Calculated properties

With PBEsol, we obtain for Mo2IrSi3 (P4/mmm) (+1% biaxial strain in the (110) plane) a density of states within about 0.2 eV of the Fermi level of 0.625 states/eV per atom, an energy relative to the unstrained cell of 2.818 meV/atom and a mean in-plane stress, positive in tension of 3.272 GPa.